1. *CHCHCHCHCH + *O → *CHCHCCHCH + *OH on Rh(100): r²SCAN+rVV10//rev-vdW-DF2 (remark: not checked against measurements) reaction energy (each species adsorbed separately) -0.44 eV
2. *CH2CH(CH)O + *O → *CHCH(CH)O + *OH on Ir(100): r²SCAN+rVV10//rev-vdW-DF2 (remark: not checked against measurements) reaction energy (each species adsorbed separately) -0.08 eV
3. dissociation of adsorbed PH2 into adsorbed PH and H on Mo/Si-terminated tetragonal MoSi2(110): r²SCAN+rVV10//rev-vdW-DF2 (remark: not checked against measurements) reaction energy (each species adsorbed separately) -0.36 eV
4. dissociation of adsorbed Al(CH2CHCH2)(CH3)2 into adsorbed Al(CH3)2 and CH2CHCH2 on the Al-terminated Ni2Al3(10-11) surface: optB88-vdW//rev-vdW-DF2 (remark: this method puts whole depositions too far uphill) reaction energy (each species adsorbed separately) -0.32 eV
5. amorphous Hf2Si2O5N2, reaction Si-O + H2 → Si-H + H-O of one molecule with one Si-O bond, at one 1.64 Å bond picked for a low transition state, with the attacked Si bonded to 3 O and 1 N, and the leaving O to 1 Si and 2 Hf at angles of 90° and 138° to the bond: r²SCAN+rVV10 (remark: this method missed its lab check on reaction energies; a learned potential made the glass; other bonds change too; the search is unsure in glasses with a metal; the attacked bond doesn't fully break) reaction energy (from the free gas and the empty glass, negative if favourable) 0.98 eV
6. amorphous SiOCN with 11% H (modelled as Si40O40N18C10H14), reaction Si-C + HCl → Si-Cl + H-C of one molecule with one Si-C bond, at one 2.03 Å bond picked for a low transition state, with the attacked Si bonded to 1 O, 1 N and 2 C, and the leaving C to 4 Si at angles of 99°, 115° and 116° to the bond: rev-vdW-DF2 on r²SCAN+rVV10 geometries (remark: the same calculation in r2SCAN+rVV10 missed its lab check on reaction energies; the glass is a bond-switching model) reaction energy (from the free gas and the empty glass, negative if favourable) 0.17 eV
7. elementary step SiH3Cl* → SiH2Cl* + H* on the Si termination of CoSi2(111) at 5.4 nm⁻² Co precoverage, 1.12 nm² cell: rev-vdW-DF2 (remark: not checked against measurements; an adsorbed state may be short-lived; it may split as it lands) reaction energy (each species adsorbed separately) -0.36 eV
8. decomposition CHCHCCHCCHCH* → CHCHCCHC* + C2H2* on CuAl(001) in its η2 phase (Al/Cu-terminated, axes b < c < a): optB88-vdW//rev-vdW-DF2 (remark: not checked against measurements) reaction energy (each species adsorbed separately) 1.02 eV
9. amorphous ZnSnO3 network, reaction Zn-O + HF → Zn-F + H-O of one molecule with one Zn-O bond, lowest found in a search over such bonds: r²SCAN on r²SCAN+rVV10 geometries (remark: the same calculation in r2SCAN+rVV10 missed its lab check on reaction energies; a learned potential made the glass; the search is unsure in glasses with a metal; the attacked bond doesn't fully break; includes a lasting rearrangement of the glass) reaction energy (from the free gas and the empty glass, negative if favourable) -1.52 eV
10. reaction HfCpNCl2* → HfCpNCl* + Cl* on Hf/N-terminated HfN(100): RPBE//rev-vdW-DF2 (remark: this method puts whole depositions too far uphill) reaction energy (each species adsorbed separately) -0.48 eV
11. SiH2CH3(a) → SiHCH3(a) + H(a) on Ti5Si3(0001)-Si/Ti: RPBE//rev-vdW-DF2 (remark: not checked against measurements; the program warned about an electronic state) reaction energy (each species adsorbed separately) -0.44 eV
12. the reaction Al(CH3CH(CH2)CH3)2(CH3)* → Al(CH3CH(CH2)CH3)2* + CH3* on Al-terminated D023-ZrAl3(110): rev-vdW-DF2 (remark: this method puts whole depositions too far uphill) reaction energy (each species adsorbed separately) -0.10 eV
13. reaction AlCpCl2* → AlCpCl* + Cl* on Al/Cu-terminated θ-CuAl2(101): RPBE//rev-vdW-DF2 (remark: this method puts whole depositions too far uphill) reaction energy (each species adsorbed separately) -0.15 eV
14. reaction H2* → 2 H* on Al-terminated Al3Ti(110) precovered with 8.6 I per nm², 1.4 nm² cell: rev-vdW-DF2 (remark: not checked against measurements; the surface itself rearranges; the layer rearranges into a lower form than its reference; an adsorbed state may be short-lived; the layer has a lower arrangement that the search missed; the search may have missed a lower arrangement of the layer; may include a further rebuilding of the surface) reaction energy (each species adsorbed separately) -0.46 eV
15. hydroxylated anatase TiO2(001) surface with a terminal OH density of 4.7 nm⁻², reaction O-Ti(NMe2)3* → O-TiH(NMe2)2* + MeN=CH2 (β-hydride elimination; following O-H* + Ti(NMe2)4 → O-Ti(NMe2)3* + HNMe2; the grafted Ti is bonded to one O of the surface), 1.28 nm² cell: r²SCAN+rVV10 (remark: not checked against measurements; the starting surface has a lower form) reaction energy (to the separated products) 2.67 eV, reaction energy (to the separated products, at the best site found) 2.21 eV, reaction energy (to the adsorbed products, before desorption) 1.75 eV, desorption energy of the gaseous product 0.92 eV
16. Ge(111):H (1 H per top Ge), etch step F2(g) → F (on a further Ge) + F (on the site's own Ge), with the surface's Ge-Ge and Ge-Ge (the named bond) parted, and Ge-H formed (the first reaction of F2 near the Ge-Ge back bond of (*Ge)3GeH), 1.25 nm² cell: HSE06-D3(BJ)//r²SCAN+rVV10 (remark: not checked against measurements) reaction energy (from the separated reactants to the product) -3.92 eV
17. the reaction tmm* → CH2C(CH)CH2* + H* on Al-terminated NiAl(100), tmm: trimethylenemethane: RPBE//rev-vdW-DF2 (remark: not checked against measurements) reaction energy (each species adsorbed separately) -0.05 eV
18. amorphous LaAlO3 network, reaction La-O + HBr → La-Br + H-O of one molecule with one La-O bond, at one 2.36 Å bond picked as typical, with the attacked La bonded to 8 O, and the leaving O to 4 La at angles of 106°, 106° and 112° to the bond: r²SCAN+rVV10 (remark: this method missed its lab check on reaction energies; a learned potential made the glass; other bonds change too; the search is unsure in glasses with a metal; the molecule falls apart with no barrier; the attacked bond doesn't fully break; includes a lasting rearrangement of the glass) reaction energy (from the free gas and the empty glass, negative if favourable) 0.82 eV
19. MoNBr2* dissociation to MoBr2* and N* on β-Mo2N(001) (Mo/N termination): r²SCAN+rVV10//rev-vdW-DF2 (remark: this method puts whole depositions too far uphill) reaction energy (each species adsorbed separately) -0.02 eV
20. ZnF2(110) slab with one more ZnF2 unit, ligand transfer F* + TiCl4 → Cl* + TiFCl3, which hands Cl to the added Zn atom (originally bonded to 5 F), 1.65 nm² cell: HSE06-D3(BJ)//r²SCAN+rVV10 (remark: not checked against measurements; the product has a lower form) reaction energy (from the separated reactants to the separated products) -0.40 eV, desorption energy of the gaseous product 0.98 eV
21. amorphous CaMgSi2O6, reaction Mg-O + HF → Mg-F + H-O of one molecule with one Mg-O bond, at one 1.9 Å bond picked for a low transition state, with the attacked Mg bonded to 4 O, and the leaving O to 1 Si and 1 Mg at an angle of 141° to the bond: r²SCAN+rVV10 (remark: this method missed its lab check on reaction energies; a learned potential made the glass; other bonds change too; the search is unsure in glasses with a metal; the molecule falls apart with no barrier; the attacked bond doesn't fully break) reaction energy (from the free gas and the empty glass, negative if favourable) -1.25 eV
22. CH2CHCH2* dissociation to CH2CHCH* + H* at the (111) surface of platinum: optB88-vdW//rev-vdW-DF2 (remark: not checked against measurements) reaction energy (each species adsorbed separately) 0.25 eV
23. elementary step CH3CH2I* → C2H5* + I* on I-covered Mo(110) with 5.3 preadsorbed I atoms per nm², 1.12 nm² cell: r²SCAN+rVV10//rev-vdW-DF2 (remark: not checked against measurements; the layer rearranges into a higher form than its reference, and a lower one may exist) reaction energy (each species adsorbed separately) -1.13 eV
24. decomposition of adsorbed SiH2Br2 to adsorbed SiHBr2 and adsorbed H on silicon-terminated HfSi(210) (indexed with b < c < a): r²SCAN+rVV10//rev-vdW-DF2 (remark: not checked against measurements) reaction energy (each species adsorbed separately) -0.12 eV
25. Ru(10-10) with a terrace F density of 1.1 per nm², etch step *RuO3 + *F → RuO3F(g) (the Ru is an adatom, and takes F from the terrace), 0.92 nm² cell: r²SCAN+rVV10 (remark: not checked against measurements; its electronic state is in doubt; r2SCAN+rVV10's magnetism here may be an artefact; the initial surface has a lower form; the open-shell product is less sure) reaction energy (to the separated products) 7.58 eV
26. Si(100)(2×1)-Cl, one Cl atop each dimer atom, etch step (*Si)2(*SiCl)SiCl + F(g) → (*Si)2SiClF + *SiCl• (F• breaking the Si-Si dimer bond), 1.18 nm² cell: rev-vdW-DF2//r²SCAN+rVV10 (remark: not checked against measurements) reaction energy (from the separated reactants to the product) -3.87 eV
27. MgF2(110) slab, ligand transfer F* + AlCl2(CH3) → Cl* + AlFCl(CH3), which hands Cl to a top Mg atom (originally bonded to 5 F), 1.58 nm² cell: HSE06-D3(BJ)//r²SCAN+rVV10 (remark: not checked against measurements; the ligand ends on another atom) reaction energy (from the most strongly bound state found to the separated products) 2.50 eV
28. the reaction H2* → 2 H* on Al/Rh-terminated RhAl(110) precovered with 6.9 Cl per nm², 1.01 nm² cell: optB88-vdW//rev-vdW-DF2 (remark: not checked against measurements) reaction energy (each species adsorbed separately) -0.22 eV
29. α-SiO2 (quartz) (10-10) with 7.6 vicinal Si–OH per nm², etch step (*O)Si(OH)3 + H2O(g) + H2O(g) → *OH + H2O(g) + Si(OH)4(g) (H2O breaking the last Si-O back bond, with a second H2O as the proton's relay; once the site has reacted with 2 H2O), 1.31 nm² cell: HSE06-D3(BJ)//r²SCAN+rVV10 (remark: not checked against measurements; other bonds change too) reaction energy (from the separated reactants to the separated products) 0.99 eV, reaction energy (from the separated reactants to the adsorbed products, before desorption) -0.81 eV
30. SiH2Cl2* → SiH2Cl* + Cl* on Si-terminated TaSi2(10-12) with 11.8 Si/nm² preadsorbed, 1.53 nm² cell: r²SCAN+rVV10//rev-vdW-DF2 (remark: not checked against measurements) reaction energy (each species adsorbed separately) -1.23 eV
31. elementary step cyclo[CH(SiI)CHCHCHCH]* → cyclo[CH(Si)CHCHCHCH]* + I* on C54-type TiSi2(131) with mixed Si/Ti termination (lattice setting a < b < c): RPBE//rev-vdW-DF2 (remark: not checked against measurements) reaction energy (each species adsorbed separately) -1.18 eV
32. SiH3CH3(ads) → SiH2CH3(ads) + H(ads) on iPr-dad-precovered (0.6 nm⁻²) Ni/Si-terminated NiSi(111), 1.54 nm² cell, iPr-dad: 1,4-diisopropyl-1,4-diazabutadiene: RPBE//rev-vdW-DF2 (remark: not checked against measurements; an adsorbed state may be short-lived) reaction energy (each species adsorbed separately) -1.08 eV